- amorphous HfO2 with 6.7 OH per nm², then modified (OH replaced by Br: 6.7 per nm²), recoil ejection of HfBr2 from the surface, kick along the outward normal to the group HfBr2 as a whole, which has 2 Hf-O and 1 Hf-Br bonds to the surface and whose Hf lies 2.07 Å below the highest atom, 1.19 nm² cell at 0 K, one trajectory after a recoil of 11.31 eV, the departing fragment being the kicked atoms with any ligands that hung on them, less any that have broken away: r2SCAN molecular dynamics (remark: may be off, as the trajectory didn't conserve energy well; a learned potential made the glass) restoring force on the departing fragment at 23.04 fs 4.56 eV/Å, restoring force on the departing fragment at 43.92 fs 2.54 eV/Å, restoring force on the departing fragment at 67.82 fs 3.62 eV/Å, restoring force on the departing fragment at 94.31 fs -0.10 eV/Å, restoring force on the departing fragment at 124.06 fs 4.50 eV/Å, restoring force on the departing fragment at 158.27 fs 2.51 eV/Å